{"compound": "TlHBr2", "space_group": "#140", "system": "(100) facet, 7.3 Å film", "method": "HSE06", "conduction band minimum below the vacuum level [eV]": 2.8}
{"compound": "FeRh2Al8", "space_group": "Immm", "method": "PBEsol", "remark": "not the ground state", "v_L (polycrystal) [km/s]": 6.902, "shear sound speed (polycrystalline) [km/s]": 3.864, "elastic Debye temperature θ_D [K]": 526.1}
{"compound": "2H-TaS2", "space_group": "P63/mmc", "system": "Si substituting for S, 1 in 16", "method": "rev-vdW-DF2", "remark": "doubtful: it includes the strain energy of another functional's geometry", "substitution energy E_sub [eV]": 3.1}
{"compound": "NiAg8", "space_group": "#139", "system": "(110) facet, 6.0 Å film", "method": "EAM (force field)", "surface energy σ [J m⁻²]": 0.9}
{"compound": "ordered Na0.625Li0.375", "space_group": "#229", "system": "Bi_{Na} (next to 8 Na), 1 in 20", "method": "SCAN", "remark": "doubtful: it includes the strain energy of another functional's geometry", "substitution energy E_sub [eV]": -1.4}
{"compound": "BaSiSe3", "space_group": "C2/m", "system": "(001) surface, 5.3 Å film", "method": "r2SCAN", "conduction band minimum below the vacuum level [eV]": 2.4}
{"compound": "ordered In0.5Ga0.5AlS2Se", "space_group": "#8", "method": "rev-vdW-DF2", "mean atomic volume [Å^3/atom]": 22}
{"compound": "Hg3Zn5S4Te4", "space_group": "Pm", "system": "neutral Hg interstitial, 32-atom cell, from the pure elements", "method": "PBEsol", "E_form [eV]": 1.9}
{"compound": "Cu2Ti3CrS8", "space_group": "R-3m", "system": "N substituting for S (next to 1 Cu and 3 Ti), 1 in 16", "method": "LDA", "remark": "not the ground state; doubtful", "spin polarisation near the Fermi level [%]": -4.54, "total spin moment per cell [Bohr magnetons]": 5.452}
{"compound": "Sr3SeTeS", "space_group": "#12", "method": "PBEsol", "remark": "doubtful: it relaxed to a cell whose proportions differ from the given one's by over 8%", "ΔE_f [eV per atom]": -2.0}
{"compound": "Ga6AlAs4Sb3", "space_group": "#8", "method": "HSE12s+SOC", "calculated ε(lowest unoccupied) − ε(highest occupied) [eV]": 0.055}
{"compound": "Lu5Rh3", "space_group": "#193", "method": "r2SCAN", "lattice parameter a [Å]": 8.054, "unit-cell edge length c [Å]": 6.094}